Task: estimate the DFT-r2SCAN result for YAlC (P4/nmm).
Answer: net magnetization 0.00 μB per atom